Simulation summary

4H-silicon carbide, pair made of chlorine replacing carbon and vanadium replacing silicon, 4H polytype, charge +3, spin 1/2, on the quasi-cubic site of C and the quasi-cubic site of Si, about Cs symmetry, nucleus: V with 4 C at 1.88 to 2.22 Å, 1 Cl at 2.47 Å and 3 Si at 2.57 to 2.62 Å, part of the defect and with the most spin by hybrid DFT (HSE06) (remark: not checked against measurements) → ⁵¹V nuclear quadrupole coupling constant (NQCC) -8.42 MHz, asymmetry parameter η 0.80
rutile (titania), vanadium replacing titanium, charge 0, spin 1/2, about C2v symmetry, nucleus: V with 6 O at 1.73 to 2.16 Å, part of the defect and with the most spin by r2SCAN on HSE06 geometries (remark: not checked against measurements; its structure isn't quite that of the measured centre) → ⁵¹V nuclear quadrupole coupling constant (NQCC) -6.64 MHz
C [Fd-3m], vanadium (V, which isn't a vacancy) on C's site, charge -1, spin 1, about Td symmetry, nucleus: V with 12 C at 1.82 to 2.57 Å, part of the defect and with the most spin by hybrid DFT (HSE06) (remark: not checked against measurements) → ⁵¹V nuclear quadrupole coupling constant (NQCC) 0.00 MHz